## Ba2ICl3 (space group Cm)
rVV10 results
remark: doubtful
hole effective mass (harmonic mean over directions): 1.561 m_e